Simulation summary

According to MVS, the (100) surface of AgRhTe4 in P2/m (5.1 Å film) has a work function of 5.09 eV.
According to DFT-HSE06, the (100) surface of CoFe7 in I4/mmm (7.9 Å film) has a work function of 4.72 eV.
At the DFT-r2SCAN level, the (100) surface of CaRh2GaGe in I4mm (6.2 Å film) shows a work function of 4.04 eV.
At the r2SCAN+D3(BJ)-ATM+SOC level, the (001) surface of Y2Zr2N3 in C2/m (11.1 Å film) shows a work function of 3.59 eV.